C15 TiCo2 in Fd-3m; DFT (PBE); magnetization M: 0.34 Bohr magnetons per atom
CsCuBr2 in C2/c; HSE06, on r2SCAN+rVV10's cells; rate of change of the HSE06 band gap with pressure: 115 meV per GPa; HSE06 bandgap deformation potential dE_g/dlnV: -1.94 eV
U6Ni6Sb5As3 in R3; r2SCAN+rVV10 (remark: the crystal is unstable); energy liberated by reaction with solid H2O: 3.05 eV per molecule
Zr2NCl2 in P-3m1; r2SCAN+rVV10; magnetization M: 0.00 Bohr magnetons per atom
fluorite-type manganese(II) fluoride; r2SCAN+U+rVV10; maximum local moment m_max: 4.39 Bohr magnetons; μ_0M_s: 0.00 T; ferromagnetic stabilization energy relative to the lowest competing magnetic order: -7 meV per magnetic atom [experimental value: MnF2 (rutile, P42/mnm): ordered moment 5 μB (for Mn)]
FeTi2VO7 in Cc; r2SCAN+U; density: 4.65 g cm⁻³; energy above the convex hull of competing phases: 54 meV atom⁻¹
Nb4Co8Al3Si in I4/mmm; r2SCAN meta-GGA; density: 7.63 g cm⁻³; energy above the convex hull of competing phases: 17 meV atom⁻¹; cohesive energy per atom: 5.39 eV/atom; Fermi-level density of states: 0.13 per eV per atom
RbScHfO4 in P-1; HSE06 hybrid DFT; computed band-gap energy: 5.79 eV